[WC] MoPt2-type Ni2V, (001) surface, 7.5 Å thick: density of states within about 0.2 eV of the Fermi level = 1.404 states/eV per atom
[PW91] WGeSi in I4mm, #107, (110) surface, 9.2 Å thick: density of states within about 0.2 eV of the Fermi level = 0.566 states/eV per atom
[GGA-PBEsol] fluorite-type CoSi2 in Fm-3m, (111) surface, 12.3 Å film: density of states within about 0.2 eV of the Fermi level = 0.519 states/eV per atom
[GGA-PBE] Bi, slab model of the (11-20) surface, approx. thickness 9 Å, Sn instead of the outermost Bi: density of states within about 0.2 eV of the Fermi level = 0.640 states/eV per atom
[r²SCAN] CuBa2O3 in Immm, #71: density of states within about 0.2 eV of the Fermi level = 0.113 states/eV per atom
[LDA] TiSTe in P3m1, #156, two-dimensional (2D) nanosheet, N = 2 layers (remark: doubtful): density of states within about 0.2 eV of the Fermi level = 0.397 states/eV per atom
[vdW-DF] 2H-VS2 in P63/mmc, #194, two-dimensional (2D) nanosheet, N = 4 layers: density of states within about 0.2 eV of the Fermi level = 0.323 states/eV per atom, spin polarisation near the Fermi level = -36.10 %, largest spin moment on one atom = 0.874 μB
[GGA-PBE] PdPtSi2 in Pmn21, #31, (100) surface, 3.6 Å thick: density of states within about 0.2 eV of the Fermi level = 0.634 states/eV per atom
[GGA-PBEsol] ordered Mg0.5Cd0.5Ag in Fm-3m, #225, (110) surface, 4.7 Å thick (remark: doubtful): density of states within about 0.2 eV of the Fermi level = 0.484 states/eV per atom
[LDA] delta-WN, (11-20) surface, 4.3 Å thick: density of states within about 0.2 eV of the Fermi level = 0.653 states/eV per atom
[LDA] 1T-PtSe2 in P-3m1, sheet, 5 layers: density of states within about 0.2 eV of the Fermi level = 0.223 states/eV per atom
[GGA-PBEsol] Ni, (001) surface, 7.0 Å thick: density of states within about 0.2 eV of the Fermi level = 1.861 states/eV per atom, spin polarisation near the Fermi level = -82.17 %, largest spin moment on one atom = 0.754 μB